Computed values

Sn5Te6 (C2/m) by r2SCAN+rVV10 => density of electronic states g(E) within roughly 0.4 eV on either side of the Fermi level 0.482 states/eV per atom
Zr3TaAl2C2 (No. 8) by HSE06 => computed band gap 0.00 eV
Rh2Cu2Zn3 (R-3m), (0001) surface, 18.1 Å film by WC (remark: doubtful: it includes the strain energy of another functional's geometry) => E_surf 1.59 J/m^2
Sn3Si4C3 (No. 1), neutral silicon-site vacancy (site 3 of 4), 30-atom cell, chemical potentials of the pure elements by HSE06 (remark: doubtful: it includes the strain energy of another functional's geometry) => E_form 0.00 eV
Ba6IrPtAu2 (No. 146), neutral native platinum interstitial, 30-atom cell, chemical potentials of the pure elements by HSE06 (remark: doubtful: it includes the strain energy of another functional's geometry) => E_form -1.21 eV
Cd2ZnS3 (No. 186), (10-10)-oriented surface, 6.9 Å thick film by HSE06 => computed band gap 2.74 eV
Sc4RhPd3 (No. 123), nickel dopant on a palladium site (next to 6 Pd and 8 Sc), 1 out of 12 by r2SCAN => energy of substitution 0.91 eV
eta-Mn3N2, (110)-oriented surface, 5.9 Å thick film by SevenNet-0 (machine-learned potential) (remark: not the ground state) => E_surf 0.84 J/m^2
ZrTe2S6 (C2/m), Bi substituting for Te, 1 in 6 by r2SCAN+D3(BJ) => length of lattice vector a 11.99 Å, length of lattice vector b 3.735 Å, lattice parameter c 10.68 Å, average bond length at the dopant site (6 nearest neighbors) 2.778 Å, volumetric strain based on volume per atom -0.071 %
Ag2ClBr (No. 122), (110)-oriented surface, 6.4 Å thick film by TASK => E_vac − E_CBM 3.59 eV
PdNi7GeSi7 (Pm), neutral Si vacancy (site 4 of 7), 32-atom cell, from the pure elements by PBEsol => E_form 1.91 eV
Sc4N2Se3 (No. 12) by LDA (remark: doubtful) => hole conductivity effective mass (directional harmonic mean) 0.457 m0